Simulation summary

## LiTiCoGe [F-43m, no. 216]
hybrid DFT (HSE06) results
calculated band-gap energy: 1.9 eV

## Ba2PuO2(AsO4)2 [C2/m]
r2SCAN+U results
Bader partial charge averaged over Ba sites: 1.70 e
Bader partial charge averaged over Pu sites: 2.76 e
Bader partial charge averaged over As sites: 2.78 e
Bader partial charge averaged over O sites: -1.17 e

## YRhF7 [P21/c]
hybrid DFT (HSE06) results
calculated direct band gap: 2.34 eV

## SOBr2 [Pca21, no. 29]
r2SCAN+rVV10 results
formation energy: -0.4 eV per atom

## Pd2AgBi2 [Immm, no. 71]
DFT (r2SCAN) results
number of electrons in occupied 6p states per Bi atom: 3.1
centre of gravity of the occupied Bi 6p states with respect to the Fermi energy: -3.30 eV

## Cr3RhP4 [Pm, no. 6]
DFT (r2SCAN) results
elastic constant C44: 69.5 GPa
elastic constant C55: 123 GPa
elastic constant C66: 106 GPa
elastic constant C15: 9.9 GPa
elastic constant C25: 1.4 GPa
elastic constant C35: 2.0 GPa

## Sr3BiO3Cl3 [Pnma, no. 62]
hybrid DFT (HSE06) results
calculated direct band gap: 5.23 eV
calculated band gap including spin-orbit coupling: 5.06 eV
calculated SOC-corrected minimum direct gap: 5.07 eV

## CaRuO4F [C2/m]
DFT (r2SCAN) results
average Bader volume of Ca: 11.8 Å³
average Bader volume of Ru: 12.1 Å³
average Bader volume of O: 17.2 Å³
average Bader volume of F: 17.7 Å³